r2SCAN+rVV10 gives brookite TiO2(001) (Pbca, free-standing slab, 6 cation layers) (indexed with a = 9.2 Å, b = 5.4 Å, c = 5.1 Å, O adatoms in a peroxo configuration, 2 per 50 Å² cell on each face) (remark: the same calculation in HSE06 missed its lab check; the k-mesh can miss a band edge) an ionisation energy (from the bulk band edge, face with the higher vacuum level) of 7.74 eV and an ionisation energy (from the bulk band edge, face with the lower vacuum level) of 7.66 eV.

one-shot HSE06 on r2SCAN+rVV10 orbitals and geometries gives a polar o-phase (Pca21) ZrO2 (111) film with 5 layers of metal ions and vacuum on both sides (spontaneous polarization along c, positive termination gains 2 F⁻ and negative termination has 2 O swapped for F, both per 46 Å²) (remark: not checked against measurements; the k-mesh can miss a band edge) an ionisation energy (polarization's positive face) of 7.36 eV, an ionisation energy (polarization's negative face) of 7.35 eV, an electron affinity (polarization's positive face) of 1.94 eV, an electron affinity (polarization's negative face) of 1.93 eV and a calculated band gap (counting any surface states) of 5.42 eV.

one-shot HSE06 on r2SCAN+rVV10 orbitals and geometries predicts that a free-standing (010) film of 6 cation layers cut from polar orthorhombic (Pca21) HfO2 (polar axis c, with 2 × (O replaced by 2 F) on each face per 26 Å² cell) (remark: this method missed its lab check; the k-mesh can miss a band edge) has an ionisation energy (from the bulk band edge, mean of both faces) of 8.43 eV.

HSE06 on r2SCAN+rVV10 geometries predicts that a Pbcn Hf0.5Zr0.5O2 (010) slab in vacuum (4 cation layers) (Miller indices referred to a 4.9 × 5.7 × 5.2 Å cell, alternating Hf and Zr planes, clean surface) (remark: not checked against measurements; the k-mesh can miss a band edge) has an ionisation energy (face with the higher vacuum level) of 7.99 eV, an ionisation energy (face with the lower vacuum level) of 7.83 eV, an electron affinity (face with the higher vacuum level) of 2.58 eV, an electron affinity (face with the lower vacuum level) of 2.42 eV and a calculated band gap (counting any surface states) of 5.41 eV.

r2SCAN+rVV10 gives a freestanding (01-12)-oriented α-Al2O3 (corundum structure, R-3c) film 8 cation layers thick (hkl for a 4.8 × 4.8 × 13.0 Å cell, adsorbate-free, in-plane cell optimized, areas quoted as cleaved) (remark: not checked against measurements; the k-mesh can miss a band edge) an ionisation energy (mean of both faces) of 6.58 eV, an electron affinity (mean of both faces) of 1.73 eV and a calculated band gap (counting any surface states) of 4.84 eV.

one-shot HSE06 on r2SCAN+rVV10 orbitals and geometries gives a free-standing wurtzite (P6_3mc) ZnO(11-20) slab with 10 cation layers (after adsorption of 1 HCl per 29 Å² on each of the two surfaces) (remark: this method missed its lab check; sensitive to the arrangement of H; the k-mesh can miss a band edge) an ionisation energy (from the bulk band edge, mean of both faces) of 8.22 eV.